bare TiN(100), reaction [C4H9S]* + LaCp3 → C5H5* + [C4H9S]La(C5H5)2 (LaCp3 = tris(cyclopentadienyl)lanthanum) at a full inhibitor layer of butanethiol (bound by BuSH → C4H9S* + ½ H2; 5.6 per nm²), less one molecule per cell,, 1.78 nm² cell, gas at 10 Pa | transition-state theory on rev-vdW-DF2//r2SCAN+rVV10 (remark: not checked against measurements; from a constrained structure, not a true saddle; in the adsorbed product the ligand only bridges to the surface; other bonds change too; the reference layer relaxed to a lower form; the top may be a constrained point on the way into the layer; with estimated vibrations) | log10 of the backward rate constant (s⁻¹) at 250 °C 10.5
clean Ru(0001), reaction C7H18NSi* + H2O → SiMe3(NEt2) + OH* at a full inhibitor layer of (diethylamino)trimethylsilane (bound by SiMe3(NEt2) → SiC7H18N* + ½ H2; 1.9 per nm²), cell footprint 1.57 nm², gas pressure set to 10 Pa | transition-state theory on rev-vdW-DF2//r2SCAN+rVV10 (remark: r2SCAN+rVV10 missed its lab check on layers' densities and losses) | log10 of the backward rate constant (s⁻¹) at 250 °C 1.2 | lg of the reactive collision probability at the surface at 250 °C -9.7